| formula | system | functional | remark | stable charge state at the VBM of 4H-SiC [e] | stable defect charge in the n-type limit (EF = E_CBM) of 4H-SiC [e] |
|---|---|---|---|---|---|
| interstitial H near the interface of nitrided SiO2 on the polar faces of 4H-SiC | 4.7 Å into the 4H-SiC from interface 2, the C face, (000-1), of 4H-SiC against nitrided SiO2, bonded to 1 C at charge +1, bonded to 4 Si at charge -1 | HISS | one site in one model; shallow levels aren't counted; its depth differs with its charge | 1 | -1 |